Calculated properties

| Crystal | System | Functional | Remark | Result |
|---|---|---|---|---|
| monoclinic (P21/c) HfO2 with Ca on 6.25% of the cation sites and compensating vacancies on 3.12% of the O sites | clamped to the polar phase's (111) plane at +2% biaxial strain, in its own lowest orientation, one quasi-random Hf30Ca2O62 cell | GGA-PBEsol | not checked against measurements | total energy difference with respect to the Pca2_1 ferroelectric film -4.2 meV per formula unit |
| reaction Ir(C2H4)2(acac)* → Ir(CH3C(O)CC(CH3)O)(C2H4)2* + H* on Ir(111) precovered with 7.4 O per nm² | 1.61 nm² cell, acac: acetylacetonate | rev-vdW-DF2 | this method missed its lab check on clean surfaces' barriers; it binds differently on the clean surface | change in transition-state energy from the clean surface, with both energies relative to the gas 1.60 eV |
| amorphous Ga-Zn oxide (Ga:Zn = 2:1) | O atom (bonded to 2 Ga and 1 Zn; 2.86 Å from the defect) at an O vacancy (charge +2; the missing O was bonded to 2 Ga and 1 Zn; nearest metals Zn at 2.2 Å, Ga at 2.9 Å, Ga at 3.4 Å, Ga at 3.4 Å and Zn at 3.4 Å) | r²SCAN | not checked against measurements; a learned potential made the glass; includes a lasting rearrangement of the glass; without the cell's charged background, about 0.2 eV higher per unit of positive charge; with the core hole its sign may differ | initial-state O 1s binding energy relative to the average for oxygen in the defect-free film -0.18 eV; initial-state O 1s core-level shift (CLS) from the same atom's binding energy in the pristine structure -0.46 eV |
| amorphous Ga-Zn oxide (Ga:Zn = 1:5) | Zn atom (bonded to 4 O; 3.92 Å from the defect) at interstitial H (charge -1; as H on metal; nearest metals Zn at 1.6 Å, Zn at 1.7 Å, Zn at 3.1 Å, Zn at 3.5 Å and Ga at 3.5 Å) | LAK on r²SCAN geometries | such values missed their lab check; a learned potential made the glass; usually not the lowest form at this charge; includes a lasting rearrangement of the glass | ⁶⁷Zn quadrupolar coupling constant C_Q -32.1 MHz |
| rupture of the Si–N linkage of the Si(NH2)2-NH moiety in a ring-shaped silicon nitride model cluster, Si(NH2)2NH(SiH2NH)3, by the HF2⁻ ion in water | 3 additional explicit water molecules, 1 M etchant, associative mechanism | ωB97M-V/SMD//B3LYP-D4 | this method missed its lab check; probably overstates the barrier, as another protonated group would leave first; ωB97M-V's Si-N barriers are far below those from measured etch rates | effective activation Gibbs energy at 25 °C (maximum rise above the lowest preceding minimum, reactants included) 64.2 kJ/mol; log10(k_Eyring/s⁻¹) per bond at 25 °C with 1 mol/L etchant 1.5; log_10 of the second-order transition-state theory rate constant per bond in M⁻¹ s⁻¹ (25 °C, dilute limit) 5.8 |
| polar o-phase HfO2 (Pca21, No. 29) with Se at an anion-site fraction of 3.12% | zero external stress, Hf32O62Se2 periodic cell, one domain, index 1 for the long axis and 3 for the polar axis, pointing along P relative to fluorite | LDA | not checked against measurements | piezo coefficient d33 -4.2 pm/V; piezo coefficient d31 1.9 pm/V; piezo coefficient d32 -5.4 pm/V; piezo coefficient d15 -1.7 pm/V; piezo coefficient d24 12.0 pm/V; effective piezoelectric coefficient d33,f of a clamped film along c -5.47 pm/V |
| otherwise clean GaAs(001)-β2(2×4) | reaction AsH2C(CH3)3(g) + Cl* → AsHC(CH3)3* + HCl(g) (exchange with a surface group; the molecule's H atom bonds to the surface group's Cl atom, and the rest of the molecule stays on the surface) at a surface Ga atom at the trench's edge, a neighbouring As bears H, 2.55 nm² cell | transition-state theory on HSE06-D3(BJ)//r²SCAN+rVV10 | not checked against measurements; a higher saddle may lie on the way; a lower path may exist; the barrier may be largely the molecule's release from another site | common logarithm of the rate constant in s⁻¹ for the adsorbed reactant to cross the barrier at 400 °C -4.3; common logarithm of the rate constant in s⁻¹ for the adsorbed reactant to cross the barrier at 550 °C -1.1; common logarithm of the rate constant in s⁻¹ for the adsorbed reactant to cross the barrier at 700 °C 1.1 |
| CF2 on the clean SrO-terminated tetragonal SrTiO3(001) surface | coverage 0.83 per nm², reacted: split into CO (with O from the surface, on Sr), F (on Sr and Ti) and F (on Sr), 2 C-F bonds opened | rev-vdW-DF2//r²SCAN+rVV10 | not checked against measurements; the real surface's reconstruction is left out; other products may be lower | adsorption energy of the reacted state relative to the gas-phase molecule (negative if exothermic) -4.76 eV |